Calculated properties

| crystal | symmetry | case | method | result |
|---|---|---|---|---|
| L11 PtCu | R-3m | +4.5% biaxial strain in the (11-20) plane | GGA-PBEsol | average DOS within approximately ±0.2 eV of the Fermi level 0.460 states/eV per atom; mean Fermi speed 7.227 10⁵ m/s; strain energy per atom 62.07 meV/atom; mean in-plane normal stress in the tension-positive convention 15.43 GPa |
| IrSi<sub>2</sub> | P-62m | - | optB88-vdW | average DOS within approximately ±0.2 eV of the Fermi level 0.540 states/eV per atom |
| LaAgNiZn | R3m | - | GGA-PBEsol | average DOS within approximately ±0.2 eV of the Fermi level 0.646 states/eV per atom; mean Fermi speed 4.304 10⁵ m/s; Hill-averaged shear modulus G<sub>H</sub> 27.19 GPa; E<sub>VRH</sub> 73.40 GPa; elastic stiffness coefficient c<sub>11</sub> 128.7 GPa; elastic stiffness coefficient c<sub>12</sub> 70.72 GPa |
| hexagonal diamond tin | - | biaxially strained by -1.5% in the (0001) plane, cell otherwise fixed | SCAN | average DOS within approximately ±0.2 eV of the Fermi level 0.055 states/eV per atom |
| hexagonal tungsten carbide | P-6m2 | ε_[0001] = +0.8%, uniaxial | WC | average DOS within approximately ±0.2 eV of the Fermi level 0.144 states/eV per atom |
| Ta<sub>2</sub>V<sub>3</sub>Cu | R-3m | - | HSE | average DOS within approximately ±0.2 eV of the Fermi level 0.671 states/eV per atom; Hill-averaged shear modulus G<sub>H</sub> 84.10 GPa; E<sub>VRH</sub> 222.4 GPa; elastic stiffness coefficient c<sub>11</sub> 311.8 GPa; elastic stiffness coefficient c<sub>12</sub> 167.8 GPa; elastic stiffness coefficient c<sub>13</sub> 133.0 GPa |
| TaMoAs2 | Imm2 | - | DFT-LDA | average DOS within approximately ±0.2 eV of the Fermi level 0.356 states/eV per atom; mean Fermi speed 4.756 10⁵ m/s; Hill-averaged shear modulus G<sub>H</sub> 107.8 GPa; E<sub>VRH</sub> 275.3 GPa; VRH Poisson's ratio 0.277; longitudinal wave velocity of the polycrystalline aggregate 5.641 km s⁻¹ |
| Sc<sub>2</sub>AgGa<sub>3</sub> | P3m1 | using the Sc<sub>2</sub>CuGa<sub>3</sub> cell parameters | vdW-DF2 | average DOS within approximately ±0.2 eV of the Fermi level 0.284 states/eV per atom |
| L12 yttrium trialuminide | Pm-3m | - | mBEEF | average DOS within approximately ±0.2 eV of the Fermi level 0.273 states/eV per atom; mean Fermi speed 8.988 10⁵ m/s; energy relative to the P63/mmc phase 29.57 meV/atom |
| AgGeP | R3m | on the lattice of NaGeP | r²SCAN | average DOS within approximately ±0.2 eV of the Fermi level 0.226 states/eV per atom; mean Fermi speed 4.566 10⁵ m/s |
| AgGeSeS<sub>2</sub> | C2/m | (001) biaxial strain, ε = +3% | r²SCAN+SOC | average DOS within approximately ±0.2 eV of the Fermi level 0.616 states/eV per atom |
| Pt2NiIn | P4/mmm | - | GGA-PBEsol | average DOS within approximately ±0.2 eV of the Fermi level 0.791 states/eV per atom; mean Fermi speed 3.242 10⁵ m/s; spin polarisation of the electronic states near the Fermi level -33.14 %; Hill-averaged shear modulus G<sub>H</sub> 78.09 GPa; E<sub>VRH</sub> 208.4 GPa; elastic stiffness coefficient c<sub>11</sub> 280.4 GPa |
| LaNi<sub>2</sub>Ga | R-3m | - | rev-vdW-DF2 | average DOS within approximately ±0.2 eV of the Fermi level 0.695 states/eV per atom; mean Fermi speed 3.961 10⁵ m/s |
| Ba<sub>2</sub>Zn<sub>4</sub>Al<sub>2</sub>SiGe | Amm2 | - | GGA-PBEsol | average DOS within approximately ±0.2 eV of the Fermi level 0.360 states/eV per atom |
| Cu<sub>3</sub>SbS<sub>2</sub>Te<sub>2</sub> | Cmm2 | - | r²SCAN | average DOS within approximately ±0.2 eV of the Fermi level 0.244 states/eV per atom |
| NbMoSi2C4 | P3m1 | at 4 GPa | optB88-vdW | average DOS within approximately ±0.2 eV of the Fermi level 0.487 states/eV per atom |
| Rh<sub>4</sub>Ni | I4/m | at 2.5 GPa | LDA (VWN) | average DOS within approximately ±0.2 eV of the Fermi level 1.499 states/eV per atom |
| NbV<sub>2</sub>Au<sub>3</sub> | P4/mmm | - | HSE | average DOS within approximately ±0.2 eV of the Fermi level 0.635 states/eV per atom |
| Co3GaAl2 | P4/mmm | - | GGA-PBEsol | average DOS within approximately ±0.2 eV of the Fermi level 0.556 states/eV per atom; Hill-averaged shear modulus G<sub>H</sub> 109.1 GPa; E<sub>VRH</sub> 276.2 GPa; elastic stiffness coefficient c<sub>11</sub> 291.8 GPa; elastic stiffness coefficient c<sub>12</sub> 150.8 GPa; elastic stiffness coefficient c<sub>13</sub> 147.5 GPa |
| Sr<sub>2</sub>CuZn | R3m | - | AM05 | average DOS within approximately ±0.2 eV of the Fermi level 0.566 states/eV per atom; mean Fermi speed 5.813 10⁵ m/s |
| RhCoP | P4/nmm | - | GGA-PBEsol | average DOS within approximately ±0.2 eV of the Fermi level 0.776 states/eV per atom; Hill-averaged shear modulus G<sub>H</sub> 93.68 GPa; E<sub>VRH</sub> 251.0 GPa; elastic stiffness coefficient c<sub>11</sub> 350.7 GPa; elastic stiffness coefficient c<sub>12</sub> 189.5 GPa; elastic stiffness coefficient c<sub>13</sub> 200.9 GPa |
| La<sub>2</sub>RuLi<sub>3</sub> | R-3m | using the La<sub>2</sub>RuZn<sub>3</sub> cell parameters | HSE | average DOS within approximately ±0.2 eV of the Fermi level 0.633 states/eV per atom |
| Ta<sub>2</sub>TiB<sub>6</sub> | P6/mmm | - | rev-vdW-DF2 | average DOS within approximately ±0.2 eV of the Fermi level 0.258 states/eV per atom |
| CrB-type yttrium monosilicide | - | biaxially strained by +3% in the (100) plane, cell otherwise fixed | TPSS | average DOS within approximately ±0.2 eV of the Fermi level 0.562 states/eV per atom; mean Fermi speed 4.275 10⁵ m/s |
| TiWSi | P4/nmm | - | MS2 | average DOS within approximately ±0.2 eV of the Fermi level 0.670 states/eV per atom |
| CrIr<sub>3</sub> | Pm-3m | ε_[111] = +3%, uniaxial | SCAN | average DOS within approximately ±0.2 eV of the Fermi level 0.690 states/eV per atom; mean Fermi speed 5.714 10⁵ m/s; spin polarisation of the electronic states near the Fermi level 38.31 %; largest on-site spin moment 2.396 μB |
| V<sub>2</sub>TaMoSi<sub>4</sub> | Pmm2 | - | HSE | average DOS within approximately ±0.2 eV of the Fermi level 0.401 states/eV per atom |
| CaAg<sub>3</sub>Ga<sub>2</sub> | Cmmm | (001) biaxial strain, ε = -2% | HSE | average DOS within approximately ±0.2 eV of the Fermi level 0.255 states/eV per atom; mean in-plane normal stress in the tension-positive convention -2.985 GPa |
| WMoRu<sub>3</sub>Ag<sub>3</sub> | Amm2 | - | TM | average DOS within approximately ±0.2 eV of the Fermi level 0.656 states/eV per atom |
| Ag<sub>2</sub>ScSn | P4/mmm | - | WC+SOC | average DOS within approximately ±0.2 eV of the Fermi level 0.610 states/eV per atom; mean Fermi speed 5.117 10⁵ m/s |
| MgZrIrCo | F-43m | (110) biaxial strain, ε = +3% | HSE12 | average DOS within approximately ±0.2 eV of the Fermi level 0.073 states/eV per atom; strain energy per atom 28.88 meV/atom; mean in-plane normal stress in the tension-positive convention 9.471 GPa |
| Ti<sub>2</sub>Ru | P4/mmm | - | MN15-L | average DOS within approximately ±0.2 eV of the Fermi level 0.779 states/eV per atom |